Simulation summary

[r2SCAN + spin-orbit coupling] scheelite-type silver pertechnetate: undoped Seebeck coefficient with scattering by density of states (900 K) = -920 μV/K
[r2SCAN + spin-orbit coupling] tetragonal cesium monouranate [I4/mmm]: undoped Seebeck coefficient with scattering by density of states (900 K) = 844 μV/K
[HSE06 + spin-orbit coupling] tetragonal Cs2In3 [I4/mmm]: undoped Seebeck coefficient with scattering by density of states (300 K) = -313 μV/K, undoped Seebeck coefficient with scattering by density of states (600 K) = -184 μV/K, undoped Seebeck coefficient with scattering by density of states (900 K) = -135 μV/K
[HSE06 + spin-orbit coupling] monoclinic Sr3Al2P4 [C2/c]: undoped Seebeck coefficient with scattering by density of states (900 K) = 503 μV/K
[HSE06 + spin-orbit coupling] orthorhombic Ba2MgBi2 [Cmc21]: undoped Seebeck coefficient with scattering by density of states (300 K) = -723 μV/K, undoped Seebeck coefficient with scattering by density of states (600 K) = -358 μV/K, undoped Seebeck coefficient with scattering by density of states (900 K) = -227 μV/K
[r2SCAN + spin-orbit coupling] triclinic Cu2WO4 [P-1] (remark: The undoped crystal's own electrons and holes change the coefficient by 10 μV/K or more up to 10¹⁹ per cm³ at 900 K, and the second set's often at heavier doping and lower temperature too. Those values, of which some even have their sign reversed, hang on the gap, and on giving electrons and holes the same relaxation time. r2SCAN usually makes a gap too narrow. HSE06 gives these bands a gap of 2.29 eV; The holes are so heavy that they may hop rather than move in bands, which the calculation assumes): undoped Seebeck coefficient with scattering by density of states (600 K) = -726 μV/K, undoped Seebeck coefficient with scattering by density of states (900 K) = -536 μV/K
[HSE06 + spin-orbit coupling] B2 ScIr: undoped Seebeck coefficient with scattering by density of states (300 K) = 26 μV/K, undoped Seebeck coefficient with scattering by density of states (600 K) = 61 μV/K, undoped Seebeck coefficient with scattering by density of states (900 K) = 76 μV/K
[r2SCAN + spin-orbit coupling] rhombohedral Ge4TeSe3 [R3m] (remark: The undoped crystal's own electrons and holes change the coefficient by 10 μV/K or more up to 10¹⁸ per cm³ at 300 K, up to 10¹⁹ at 600 K and up to 10²⁰ at 900 K, and the second set's often at heavier doping and lower temperature too. Those values hang on the gap, and on giving electrons and holes the same relaxation time. r2SCAN usually makes a gap too narrow. HSE06 gives these bands a gap of 0.21 eV): undoped Seebeck coefficient with scattering by density of states (300 K) = -129 μV/K, undoped Seebeck coefficient with scattering by density of states (600 K) = -88 μV/K, undoped Seebeck coefficient with scattering by density of states (900 K) = -68 μV/K
[HSE06 + spin-orbit coupling] cubic In3GaP4 [P-43m]: undoped Seebeck coefficient with scattering by density of states (900 K) = -834 μV/K
[r2SCAN + spin-orbit coupling] hexagonal LiSmGe [P-62m] (remark: The undoped crystal's own electrons and holes change the coefficient by 10 μV/K or more up to 10²⁰ per cm³ at 300 K, up to 10²⁰ at 600 K and up to 10²¹ at 900 K, and the second set's often at heavier doping and lower temperature too. Those values, of which some even have their sign reversed, hang on the overlap, and on giving electrons and holes the same relaxation time. r2SCAN can close a real gap. In the DFT code and without spin-orbit coupling, HSE06 gives these bands no gap): undoped Seebeck coefficient with scattering by density of states (300 K) = -75 μV/K, undoped Seebeck coefficient with scattering by density of states (600 K) = -60 μV/K, undoped Seebeck coefficient with scattering by density of states (900 K) = -50 μV/K
[r2SCAN + spin-orbit coupling] tetragonal zinc germanium arsenide [P-4m2] (remark: The undoped crystal's own electrons and holes change the coefficient by 10 μV/K or more up to 10²⁰ per cm³ at 300 K, up to 10²⁰ at 600 K and up to 10²⁰ at 900 K, and the second set's often at heavier doping and lower temperature too. Those values, of which some even have their sign reversed, hang on the overlap, and on giving electrons and holes the same relaxation time. r2SCAN can close a real gap): undoped Seebeck coefficient with scattering by density of states (300 K) = -66 μV/K, undoped Seebeck coefficient with scattering by density of states (600 K) = -74 μV/K, undoped Seebeck coefficient with scattering by density of states (900 K) = -69 μV/K
[r2SCAN + spin-orbit coupling] BaAg2GeS4 [I-42m]: undoped Seebeck coefficient with scattering by density of states (600 K) = -773 μV/K, undoped Seebeck coefficient with scattering by density of states (900 K) = -542 μV/K